Computed values

According to DD-RSH-CAM, Bi_{Zn} in ordered Mg₀.₅Zn₀.₅O in No. 26 (an ordered alloy) has an emission width at 300 K (electron capture at charge +2) of 0.64 eV.